DFT results

Formula	Symmetry	Case	experiment	Method	Remark	Result
ScBi₂GaO₆	R3	-	-	PET-OMat-S (machine-learned potential)	-	minimum optical phonon frequency ω_min at the Γ point (imaginary modes negative) 80.79 cm-1
HfCoGe₂Si₂	R3m	biaxial ε∥ = -3%, (112̄0) plane	-	GGA-PBE	-	lattice parameter a 3.692 Å; c lattice constant 23.53 Å; mass density 7.650 g/cc; mean NN distance 2.357 Å; shortest Si–X distance (X in the first shell) 2.199 Å; longest Si–X distance (X = first-shell neighbor) 2.702 Å
SnW₂MoS₈	P3m1	-2% [112̄0] uniaxial strain	-	GFN1-xTB (tight binding)	doubtful: it relaxed to a cell whose proportions differ from the given one's by over 8%	strain energy per atom 4.019 meV per atom; tension-positive uniaxial stress -3.871 GPa
AlB₃N₄	P6̄m2	-	-	optB86b-vdW	-	calculated Eg 2.34 eV
Co₃Pb₂S₂	R3̄m	-	-	optB88-vdW	-	density of electronic states g(E) within roughly 0.2 eV on either side of the Fermi level 0.649 states/eV per atom; near-EF spin polarization 47.24 %; maximum atom-resolved spin moment 0.348 μ_B
Sn2SSe3	P-3m1	-1% uniaxial strain along [1-100]	-	HSE06@PBE	-	calculated Eg 1.05 eV
TaMoN2	P3m1	-	-	SevenNet-l3i5 (machine-learned potential)	-	incompressibility 302 GPa
wurtzite-derived ZnSiN₂	-	-2% [001] uniaxial strain	-	PET-MAD-S 1.6 (machine-learned potential)	-	strain energy per atom 5.054 meV per atom; tension-positive uniaxial stress -7.790 GPa
Fe₂SSe	P6̄m2	at 4 GPa	-	r²SCAN	-	calculated Eg 0.00 eV
Zr₃Mo₃C₂N₄	P3̄m1	-	-	GGA-PBEsol	-	atomic volume 11.4 A^3/atom
IrCoSi2	P21	-	-	PET-OMat-S (machine-learned potential)	-	E_f -0.57 eV per atom
MgAl₂HfO₆	R32	-	-	MACE-MPA-0 (machine-learned potential)	-	atomic volume 9.6 A^3/atom
Pd₃Pb₂S₂	R3̄m	+2% [112̄0] uniaxial strain, lateral dimensions fixed	-	GGA-PBEsol	-	mean NN distance 2.502 Å; shortest Pd–X distance (X in the first shell) 2.331 Å; longest Pd–X distance (X = first-shell neighbor) 2.333 Å
CrAsO₄	Cmcm	-	-	HSEsol	not the ground state	maximum atom-resolved spin moment 2.890 μ_B
Co₂GePd₂Si₅	P4mm	-	-	r²SCAN	-	density of electronic states g(E) within roughly 0.2 eV on either side of the Fermi level 0.469 states/eV per atom
VCrCl₆	-	sheet, -0.5% in-plane uniaxial strain perpendicular to the shortest lattice vector	-	GGA-PBE	doubtful: the cells may differ in a second way, such as a distortion that only some of them made, so their differences needn't come from the stated change	strain energy per atom -4.124 meV per atom; 2D uniaxial stress σ (positive in tension) -0.060 N/m
periclase (MgO)	-	-	shear modulus = 129.4 GPa (periclase), Young's modulus = 320 GPa (cubic), C11 = 297.08 GPa (single crystal, 298 K), C12 = 95.36 GPa (single crystal, 298 K), C44 = 148 GPa (single crystal, 298 K, adiabatic)	PBE+U	-	VRH shear modulus G 118.5 GPa; E_VRH 281.8 GPa; C11 272.4 GPa; C12 90.54 GPa; C44 141.4 GPa
ErMn8Si3	C2/c	-	-	GGA-PBE	-	atomic volume 12.7 A^3/atom
NbO₂	I4₁/amd	-	NbO2 (deformed rutile, I41/a): formation enthalpy = -187.8 kcal/mol (298.15 K, third-law analysis of data at 1100-1300 K, equilibrium with Nb)	r²SCAN	-	E_f -2.78 eV per atom
beta-Si3N4	P63/m	+1% biaxial strain in the (0001) plane, other dimensions held	-	PBEsol+D3(BJ)	-	strain energy per atom 3.828 meV per atom; average of the two in-plane principal stresses (tension taken as positive) 5.744 GPa
Li₆CoPb₂	P6̄2m	-	-	GGA-PBEsol	-	atomic volume 18.0 A^3/atom
Ga₂AlBN₄	P3m1	-	-	rev-vdW-DF2	-	atomic volume 9.3 A^3/atom
wurtzite CuCl	-	-1.6% [11̄00] uniaxial strain	-	DFT-LDA	doubtful: it includes the strain energy of another functional's geometry	strain energy per atom -2.419 meV per atom
InGaSb₂	P3m1	-	-	GGA-PBEsol	-	E_f -0.07 eV per atom
HfZrS₂Se₂	Cm	-	-	PBE+D3(BJ)	doubtful	electron effective mass 0.50 m_0
KLaZr2O6	I-42m	-2.4% biaxial strain in the (001) plane	-	SevenNet-l3i5 (machine-learned potential)	-	atomic volume 13.9 A^3/atom
BaSi₂	P6/mmm	-	-	r²SCAN	-	density of electronic states g(E) within roughly 0.2 eV on either side of the Fermi level 0.603 states/eV per atom
o-HfO₂	Pca2₁	-	HfO2 (phase not stated): band gap = 5.65 eV (indirect)	DFT-LDA	-	calculated Eg 4.36 eV
GaAlSb₂	R3m	biaxial ε∥ = +2%, (0001) plane	-	GGA-PBEsol	-	lattice parameter a 4.430 Å; c lattice constant 21.05 Å; mass density 4.737 g/cc; mean NN distance 2.665 Å; shortest Ga–X distance (X in the first shell) 2.657 Å; longest Ga–X distance (X = first-shell neighbor) 2.692 Å
TaW₂CN₂	P3m1	at 2 GPa	-	r²SCAN	-	density of electronic states g(E) within roughly 0.4 eV on either side of the Fermi level 0.477 states/eV per atom
Sn2SeTe	Cm	+1.5% uniaxial strain along [001], other dimensions held	-	MACE-MPA-0 (machine-learned potential)	-	strain energy per atom 1.115 meV per atom; tension-positive uniaxial stress 0.772 GPa
RhCo	P3m1	-1.2% biaxial strain in the (0001) plane	-	rSCAN	-	magnetization M 1.16 Bohr magnetons per atom